Relaxed structures from a DFT study of these cases:
- rutile TiO2 with 2 In for Ti and 1 O vacancy in 16 formula units; lowest arrangement found, stress-free
- anatase TiO2 with 2 In for Ti and 1 O vacancy in 16 formula units; lowest arrangement found, stress-free
- α-PbO2-type TiO2 with 2 In for Ti and 1 O vacancy in 16 formula units; lowest arrangement found, stress-free
- brookite TiO2 with 2 In for Ti and 1 O vacancy in 16 formula units; lowest arrangement found, stress-free

They can include metastable forms, forms that only their symmetry keeps from distorting, and reference structures, such as a clean host or a free molecule. Many lattices were held, and may come from another functional. Learned potentials proposed many of the starting structures, and made any amorphous part.

A crystal, started in the brookite structure (2 In, 31 O and 14 Ti atoms), loosely relaxed in PBEsol with the lattice free:
47
Lattice="0.0178 5.4762 5.1949 0.0275 5.5041 -5.2245 -9.2552 -0.0382 0.0087" pbc="T T T"
In -1.301 4.939 -4.435
O -9.025 6.339 -4.287
In -5.881 4.969 -3.444
O -4.335 6.357 -3.448
O -2.323 7.699 -2.934
O -2.233 4.833 -2.548
O -6.654 3.324 -2.319
O -7.121 6.17 -2.297
Ti -3.122 6.38 -2.008
Ti -1.068 8.924 -1.926
Ti -1.18 3.218 -1.827
O -9.113 1.9 -1.616
O -9.152 7.41 -1.649
O -4.541 1.979 -1.007
O -4.499 7.303 -0.974
O -0.069 4.691 -0.919
Ti -5.807 8.653 -0.853
Ti -8.043 5.994 -0.681
Ti -5.998 3.113 -0.577
O -2.591 0.691 -0.299
O -2.121 8.718 -0.323
O -2.093 3.352 -0.158
O -2.449 6.078 -0.173
O -6.741 10.264 -0.101
O -6.707 4.84 0.127
O -7.084 7.615 0.203
O -7.051 1.97 0.264
Ti -3.456 2.211 0.585
Ti -1.179 4.996 0.68
Ti -3.394 7.683 0.701
O -4.718 3.577 0.847
O -4.628 9.01 0.808
O -9.124 6.299 0.971
O -4.523 6.29 1.619
O -0.051 3.59 1.652
O -0.013 9.031 1.761
Ti -5.79 4.94 1.882
Ti -8.026 7.65 1.878
Ti -8.168 2.1 1.962
O -2.112 4.902 2.381
O -2.453 7.63 2.377
O -6.699 3.304 2.726
O -7.091 6.062 2.742
Ti -3.442 5.998 3.239
O -4.684 4.617 3.467
O -0.059 4.689 4.167
Ti -8.036 5.941 4.448

A crystal, started in the brookite structure (2 In, 31 O and 14 Ti atoms), relaxed in PBEsol with the lattice free:
47
Lattice="0.0244 5.5192 5.2059 0.0402 5.4881 -5.1728 -9.3002 -0.0543 0.0142" pbc="T T T"
Ti -1.176 4.968 -4.499
O -9.21 6.193 -4.281
O -4.558 6.26 -3.534
Ti -5.82 4.925 -3.258
O -2.136 4.889 -2.772
O -2.53 7.604 -2.758
O -6.776 3.224 -2.484
O -7.116 5.951 -2.33
Ti -3.445 5.95 -1.886
Ti -1.168 3.397 -1.814
Ti -1.196 8.699 -1.849
O -4.732 4.59 -1.698
O -9.271 1.887 -1.608
O -9.23 7.366 -1.537
O -4.521 1.801 -0.972
O -0.168 4.691 -0.92
O -4.557 7.365 -0.906
Ti -5.891 3.09 -0.823
Ti -8.152 5.916 -0.669
Ti -6.003 8.543 -0.456
O -2.512 0.579 -0.195
O -2.161 3.322 -0.197
O -2.547 6.065 -0.205
O -2.143 8.832 -0.179
O -7.086 1.961 0.023
O -6.922 4.672 -0.014
O -6.76 10.258 0.216
O -7.148 7.389 0.311
Ti -3.427 7.696 0.59
Ti -3.473 2.17 0.722
O -4.738 3.463 0.829
Ti -1.235 4.93 0.808
O -4.711 9.042 0.899
O -9.257 6.25 0.98
O -0.217 3.649 1.685
In -5.901 4.987 1.75
O -0.081 9.082 1.682
O -4.38 6.342 1.803
In -7.979 2.199 1.887
Ti -8.224 7.63 2.012
O -2.386 7.736 2.351
O -2.22 4.881 2.452
O -7.276 6.088 2.855
O -6.554 3.403 2.992
Ti -3.155 6.369 3.209
O -0.137 4.643 4.248
Ti -8.106 5.879 4.502

A crystal, started in the brookite structure (2 In, 31 O and 14 Ti atoms), loosely relaxed in r2SCAN+rVV10 with the lattice free:
47
Lattice="0.0218 5.5175 5.208 0.0365 5.4851 -5.1735 -9.2959 -0.049 0.0131" pbc="T T T"
Ti -1.178 4.967 -4.497
O -9.213 6.201 -4.279
O -4.564 6.265 -3.527
Ti -5.825 4.923 -3.261
O -2.143 4.879 -2.774
O -2.525 7.593 -2.758
O -6.772 3.228 -2.486
O -7.117 5.957 -2.334
Ti -3.446 5.95 -1.885
Ti -1.17 3.391 -1.817
Ti -1.193 8.694 -1.848
O -4.731 4.586 -1.697
O -9.268 1.888 -1.611
O -9.227 7.365 -1.54
O -4.526 1.794 -0.968
O -0.17 4.685 -0.919
O -4.559 7.365 -0.905
Ti -5.889 3.094 -0.82
Ti -8.148 5.912 -0.678
Ti -6.004 8.547 -0.465
O -2.508 0.583 -0.195
O -2.166 3.327 -0.197
O -2.544 6.072 -0.204
O -2.143 8.831 -0.176
O -7.079 1.96 0.028
O -6.93 4.666 -0.004
O -6.768 10.255 0.216
O -7.143 7.385 0.307
Ti -3.426 7.7 0.596
Ti -3.474 2.173 0.725
O -4.734 3.47 0.834
Ti -1.24 4.929 0.807
O -4.708 9.053 0.891
O -9.259 6.256 0.98
O -0.216 3.653 1.688
O -0.078 9.084 1.688
In -5.899 4.99 1.75
O -4.391 6.353 1.8
In -7.98 2.207 1.883
Ti -8.223 7.625 2.005
O -2.387 7.722 2.357
O -2.238 4.871 2.451
O -7.271 6.092 2.855
O -6.558 3.406 2.988
Ti -3.166 6.356 3.213
O -0.137 4.644 4.249
Ti -8.104 5.89 4.501

A crystal, started in the brookite structure (2 In, 31 O and 14 Ti atoms), loosely relaxed in LDA with the lattice free:
47
Lattice="0.0224 5.4648 5.1628 0.0384 5.4365 -5.1326 -9.223 -0.0511 0.0144" pbc="T T T"
Ti -1.167 4.911 -4.451
O -9.135 6.141 -4.241
O -4.521 6.203 -3.509
Ti -5.784 4.871 -3.243
O -2.121 4.84 -2.747
O -2.51 7.53 -2.732
O -6.721 3.199 -2.477
O -7.059 5.897 -2.316
Ti -3.428 5.901 -1.871
Ti -1.161 3.362 -1.802
Ti -1.191 8.624 -1.83
O -4.696 4.543 -1.682
O -9.195 1.863 -1.591
O -9.151 7.297 -1.524
O -4.485 1.779 -0.966
O -0.171 4.645 -0.909
O -4.521 7.295 -0.907
Ti -5.838 3.072 -0.821
Ti -8.089 5.871 -0.669
Ti -5.952 8.469 -0.46
O -2.491 0.573 -0.188
O -2.143 3.29 -0.189
O -2.526 6.008 -0.2
O -2.122 8.749 -0.167
O -7.028 1.946 0.018
O -6.864 4.629 -0.021
O -6.71 10.162 0.208
O -7.085 7.317 0.309
Ti -3.399 7.614 0.595
Ti -3.445 2.141 0.72
O -4.698 3.436 0.818
Ti -1.231 4.876 0.794
O -4.673 8.96 0.89
O -9.184 6.199 0.973
O -0.212 3.618 1.675
In -5.851 4.942 1.729
O -0.082 8.998 1.67
O -4.345 6.289 1.78
In -7.912 2.184 1.867
Ti -8.154 7.547 1.986
O -2.364 7.659 2.329
O -2.212 4.822 2.437
O -7.21 6.033 2.826
O -6.5 3.372 2.958
Ti -3.13 6.3 3.191
O -0.14 4.599 4.21
Ti -8.05 5.84 4.46
